First-principles data

formula & case & method & remark & lowest-formation-energy charge state with the Fermi level at the valence band edge of amorphous InGaZnO$_{4}$ [e] & thermodynamically stable charge state for E$_{F}$ at the a-InGaZnO$_{4}$ CBM [e] \\
\hline
vacant O site with SH introduced, near the interface of amorphous Al$_{2}$O$_{3}$ on amorphous InGaZnO$_{4}$ & 0.2 Å into the a-InGaZnO$_{4}$ from interface 1 & r²SCAN & one site in one model; shallow levels aren't counted; the passivant doesn't stay bonded at the defect & 3 & 1 \\
B replacing Si near the amorphous SiO$_{2}$/amorphous InGaZnO$_{4}$ interface (structural model 2) & 3.0 Å into the a-SiO$_{2}$ from interface 1 & r²SCAN & one site in one model; shallow levels aren't counted; includes a wider rearrangement of the stack & 0.00 & -1 \\